[r2SCAN] cubic Li4RhIrPd8Ag6In12 (F-43m, no. 216), (110) surface plane: ΔE_ads of undissociated CH4 at the r²SCAN level = -0.13 eV
[r2SCAN] triclinic Na4Mg4RuBi3 (P-1, no. 2), (100) surface plane: ΔE_ads of undissociated CH4 at the r²SCAN level = -0.09 eV
[r2SCAN] trigonal Cr3TiS6 (P-31c, no. 163), (0001) surface plane: ΔE_ads of undissociated CH4 at the r²SCAN level = -0.28 eV
[r2SCAN] orthorhombic Pd3Se (Cmcm, no. 63), (001) surface plane: ΔE_ads of undissociated CH4 at the r²SCAN level = -0.31 eV
[r2SCAN] B20 CoSi (P2_13, no. 198), (100) surface plane: ΔE_ads of undissociated CH4 at the r²SCAN level = -0.15 eV
[r2SCAN] ThPtSi (I41md), (112) surface: ΔE_ads of undissociated CH4 at the r²SCAN level = -0.21 eV
[r2SCAN] rhombohedral GaNb4Se8 (R3m, no. 160), (11-20) surface plane: ΔE_ads of undissociated CH4 at the r²SCAN level = -0.38 eV
[r2SCAN] tetragonal Hf2Rh2SnTe (P-4m2, no. 115), (112) surface plane: ΔE_ads of undissociated CH4 at the r²SCAN level = -0.31 eV
[r2SCAN] tetragonal Y5Ru3 (P4/ncc, no. 130), (211) surface plane: ΔE_ads of undissociated CH4 at the r²SCAN level = -0.25 eV
[r2SCAN] rhombohedral Ir3Te8 (R-3, no. 148), (10-11) surface plane: ΔE_ads of undissociated CH4 at the r²SCAN level = -0.07 eV
[r2SCAN] tetragonal LaBe2Ge2 (I4/mmm, no. 139), (103) surface plane: ΔE_ads of undissociated CH4 at the r²SCAN level = -0.18 eV
[r2SCAN] tetragonal Mg2Pd2In (P4/mbm, no. 127), (201) surface plane: ΔE_ads of undissociated CH4 at the r²SCAN level = -0.07 eV